Computed values

Task: estimate the r2SCAN+rVV10 result for barium oxide (BaO) (P4/nmm, tetragonal).
Answer: calculated VBM–CBM gap 3.80 eV
As measured, BaO (phase not stated) has a band gap of 3.8 eV (123 to 303 K).

Q: What does GFN1-xTB (tight binding) give for PbGeSi$_{14}$ (P-42m, tetragonal) (remark: without LO-TO splitting)?
A: The ω$_{max}$(Γ) is 435 cm⁻¹.

Q: What does DFT (LDA) give for beta-indium(III) iodide (+3% biaxial strain in the (001) plane)?
A: The strain energy E$_{s}$ is 3.517 meV per atom and the average in-plane stress (σ$_{xx}$ + σ$_{yy}$)/2 (tensile > 0) is 0.445 GPa.

Task: estimate the GLLB-SC result for GeSi2N4 (R3m) (+3.6% biaxial strain in the (11-20) plane).
Answer: calculated VBM–CBM gap 3.90 eV